Simulation summary

compound	symmetry	theory	number of electrons in occupied 5d states per Ce atom	normalized first moment of the occupied Ce 5d projected density of states about EF [eV]	number of electrons in occupied 4f states per Ce atom	normalized first moment of the occupied Ce 4f projected density of states about EF [eV]	number of electrons in occupied 4d states per Ru atom	normalized first moment of the occupied Ru 4d projected density of states about EF [eV]
CeMgRuRh	Pmmm, No. 47	DFT-r2SCAN	2.8	-2.73	1.1	-1.40	7.5	-1.89